Calculated properties

[PET-OMat-S (machine-learned potential)] rhombohedral Co2Pd2Mn (R3m, no. 160), -2.4% equibiaxial strain in (0001): cell volume per atom = 13.0 Å^3/atom
[GGA-PBE] tetragonal CoNiSi4 (I4_1/amd, no. 141), uniaxial strain ε = +1.6% along [110]: cell volume per atom = 13.1 Å^3/atom